First-principles data

## monoclinic Ni₃PdCo (010) surface (space group No. 8), d_slab = 5.1 Å
PET-OMat-S (machine-learned potential) results
surface energy σ: 2.12 J/m²

## tetragonal PdAsO₄ (space group No. 109)
HSE12 results
near-Fermi-level density of states (DOS, window half-width ≈ 0.4 eV): 0.179 states/eV per atom

## rhenium ditelluride, point defect Vac_Te (q = 0) (site 3 of 4) in a sheet, Te-rich limit, 36-atom supercell
PBEsol results
energy of formation: 2.52 eV

## orthorhombic AgRbH₂Br₄ (100) surface (space group No. 23), d_slab = 9.2 Å
HISS results
remark: doubtful: it includes the strain energy of another functional's geometry
surface energy σ: 0.18 J/m²

## tetragonal AgAuZr₄ (space group No. 123)
HSE06 results
near-Fermi-level density of states (DOS, window half-width ≈ 0.2 eV): 0.359 states/eV per atom

## Y3RhPd2Ga3 (space group P-62m)
PBEsol results
incompressibility: 108 GPa

## orthorhombic VTiNb₂O₈ (space group No. 44)
PET-OMat-S (machine-learned potential) results
remark: without LO-TO splitting
ω_max(Γ): 737 cm⁻¹

## GeSSe (space group P21/c)
rev-vdW-DF2 results
mean atomic volume: 25.7 Å³/atom

## orthorhombic IrFe₅ (100) surface (space group No. 65), d_slab = 4.0 Å
r²SCAN results
remark: doubtful: it includes the strain energy of another functional's geometry
surface energy σ: 2.48 J/m²

## tetragonal CoFeN₂ (space group No. 115)
r²SCAN results
mean atomic volume: 9.3 Å³/atom

## Cd8Te3Se4S (space group P3m1)
Stillinger-Weber (force field) results
VRH shear modulus G: 26.32 GPa
Young's modulus (Voigt–Reuss–Hill average): 66.99 GPa
c11: 84.24 GPa
c12: 32.60 GPa
c13: 29.21 GPa
c33: 91.51 GPa

## orthorhombic InAgSr₃ (001) surface (space group No. 63), d_slab = 11.3 Å
GAM results
remark: doubtful: it includes the strain energy of another functional's geometry
surface energy σ: 0.46 J/m²

## Ni2AgSn (space group Ama2), (010) surface, 9.6 Å film
r²SCAN results
surface energy σ: 0.98 J/m²

## monoclinic In₂ScYN₄ (010) surface (space group No. 11), d_slab = 8.3 Å
r²SCAN results
computed smallest direct gap: 0.255 eV

## monoclinic PbSnSi₄Ge₆ (space group No. 5)
mBEEF results
formation energy per atom: 0.10 eV atom⁻¹

## rhombohedral tantalum(IV) selenide (space group No. 166)
LDA+SOC results
near-Fermi-level density of states (DOS, window half-width ≈ 0.2 eV): 0.578 states/eV per atom
average electron speed at the Fermi level: 4.685 10⁵ m/s